r2SCAN gives Zn5Ca2Si [Amm2] a theoretical density of 4.63 g/cm^3, an energy relative to competing phases of 46 meV/atom, a cohesive energy of 2.35 eV/atom and a density of states at the Fermi level of 0.44 per eV per atom.
r2SCAN predicts that Y2Te3 [Fddd] has a theoretical density of 5.26 g/cm^3, an energy relative to competing phases of -97 meV/atom and a cohesive energy of 4.71 eV/atom.